DFT results

LiBaSb (P6₃/mmc) | PBE | magnetic moment: 0.00 Bohr magnetons per atom
EuIn₂O₄ (Fd3̄m) | r2SCAN+rVV10 | volume per atom: 14.9 Å³ per atom
Gd₄CN₂Cl₂ (P3̄m1) | r2SCAN+rVV10 | magnetic moment: 3.11 Bohr magnetons per atom
Na4SnO4 (P-1) | the learned potential PET-MAD, at its own relaxed structure and not DFT's | volume from machine-learning force field relaxation without DFT refinement: 14.81 Å³ per atom | MLFF formation energy at the MLFF-optimized geometry: -1.713 eV atom⁻¹ | energy above the convex hull after relaxation with a machine-learned potential alone: 26 meV/atom
ZnIrF₇ (Imma) | the learned potential PET-MAD, at its own relaxed structure and not DFT's | volume from machine-learning force field relaxation without DFT refinement: 14.17 Å³ per atom | MLFF formation energy at the MLFF-optimized geometry: -1.894 eV atom⁻¹ | energy above the convex hull after relaxation with a machine-learned potential alone: 4 meV/atom
NiPd6Zn2Tl (P4/nmm) | r2SCAN | mass per unit volume: 11.60 g/cc | decomposition energy (negative if stable): 31 meV/atom | E_coh: 3.76 eV atom⁻¹ | DOS at EF: 0.40 per eV per atom
Li₄NbS₂Cl₃ (R3̄m) | r2SCAN+rVV10 | heat of formation: -1.87 eV atom⁻¹
Na₂CrSe₂ (Immm), double counting: following, kelvin: 600 | PBEsol+DMFT at 600 K | proportion of states on the magnetic ions at the poorer edge of the DMFT band gap, defined as 0 if the gap is absent or set by a broad band: 46 % | DMFT average long-lived local moment per Cr atom: 4.1 μB
Rb₂CuInCl₆ (Fm3̄m) | r2SCAN+rVV10 | magnetic moment: 0.00 Bohr magnetons per atom
CaMn₃Fe₃GeP₃ (P6̄m2) | PBE | maximum atomic magnetic moment μ_max: 2.22 μB | magnetization: 0.75 T | spin polarization ratio at the Fermi energy (absolute value): 28 % | energy gain of the FM state over the most stable alternative spin configuration: 7 meV per magnetic atom
KSr₂ScSe₄ (P2/c) | HSE06 | computed energy band gap: 2.60 eV
La₃MoN₅ (I4/mcm) | r2SCAN | high-frequency dielectric constant ε∞ (r2SCAN): 8.88
Na2Mn2As2O7(AsO4) (P1), element: Na | r2SCAN+U | average Na binding energy: 3.72 eV atom⁻¹ | average voltage for full Na extraction: 3.72 V | volume change upon sodium uptake relative to the sodium-free structure: 20.6 % | energy above competing phases after complete Na removal: 50 meV/atom | mean Na extraction potential from full to zero Na content: 3.72 V
CaLuMn₄Si₄ (P4/mmm) | r2SCAN | mass per unit volume: 5.43 g/cc | E_coh: 4.33 eV atom⁻¹ | DOS at EF: 0.55 per eV per atom
Ag₃Mg₈Al₃S₁₄ (C2/m) | HSEsol | heat of formation: -1.26 eV atom⁻¹
PrSeS (P2₁/c) | PBEsol (remark: 4f levels left out) | computed energy band gap: 0.53 eV
GdAu₃ (Pm3̄m) | r2SCAN | heat of formation: -0.53 eV atom⁻¹
Sr2CoMoO6 (R-3) | r2SCAN+rVV10 | volume per atom: 12.1 Å³ per atom
K2LaIO6 (P-31c) | DD-r2SCANH with spin-orbit coupling | computed energy band gap: 5.92 eV
V2Pt (Cmcm) | PBE | mass per unit volume: 11.31 g/cc | decomposition energy (negative if stable): 190 meV/atom | E_coh: 5.72 eV atom⁻¹ | DOS at EF: 1.05 per eV per atom
Nb₅Ge₃B (P6₃/mcm) | r2SCAN | mass per unit volume: 8.33 g/cc | decomposition energy (negative if stable): -9 meV/atom | E_coh: 6.19 eV atom⁻¹ | DOS at EF: 0.49 per eV per atom
GeAsSe (P2221) | r2SCAN+D4 | computed energy band gap: 1.65 eV
CoPd2Be3 (P4/mmm) | r2SCAN | computed energy band gap: 0.00 eV
divanadium pentoxide (Cmcm) | r2SCAN+rVV10 | mass per unit volume: 3.35 g/cc | decomposition energy (negative if stable): 51 meV/atom | E_coh: 5.89 eV atom⁻¹; vs experimental value: V2O5 (Pmmn): density 3.335 g/cm³, cohesive energy 5.6292 eV per atom (0 K)